First-principles data

* C7H6BNO2 in P21/c: r2SCAN+rVV10 heat of formation -0.4 eV/atom
* tetragonal FeRh₄CuGa₂ in #123: r2SCAN heat of formation -0.5 eV/atom
* Tutton salt (NH₄)₂Be₂NiF₈·6H₂O: r2SCAN+U+rVV10 heat of formation -1.5 eV/atom
* Ni8Pd6Cu in P-1: r2SCAN heat of formation 0.0 eV/atom
* monoclinic Tl₂MnI₂Br₄ in #12: r2SCAN+U+rVV10 heat of formation -0.7 eV/atom
* Ta4Cr in I4/m: r2SCAN heat of formation 0.1 eV/atom
* tetragonal Fe₂Rh₅Pt in #139: r2SCAN heat of formation -0.2 eV/atom
* Ba2MgZn4Sn3 in P-4m2: r2SCAN heat of formation -0.4 eV/atom
* rhombohedral Cu₆Al in #148: r2SCAN heat of formation 0.0 eV/atom
* tetragonal Nb₈Fe₂PdSb₄ in #121: r2SCAN heat of formation -0.3 eV/atom
* tetragonal Ag₂MgSiS₄ in #82: r2SCAN heat of formation -0.8 eV/atom
* tetragonal MnNi₃Pt₁₂ in #123: r2SCAN heat of formation -0.2 eV/atom